First-principles data

interstitial O near the interface of amorphous HfO2 on amorphous Al2O3, 0.9 Å into the amorphous Al2O3 from interface 2, bonded to 2 O at charge +2, bonded to 2 Al + 2 Hf at charge -2 by TASK (remark: one site in one model; the glass itself may hold the carrier; the defect moves or rebonds away from this site; not converged with the cell's size; the same calculation in HSE06 missed its lab check) -> 0/-2 CTL referenced to the VBM of amorphous HfO2 0.82 eV
O vacancy with 2 La occupying the place of 2 neighboring Hf in the interfacial region of amorphous HfO2 on amorphous SiO2, within non-crystalline HfO2, 2.7 Å from interface no. 1 by TASK (remark: one site in one model; a metastable level in HSE06; the glass itself may hold the carrier; includes a wider rearrangement of the stack; involves a charge at which the stack's own anions bond to each other; the same calculation in HSE06 missed its lab check) -> +2/+1 CTL referenced to the VBM of amorphous HfO2 0.68 eV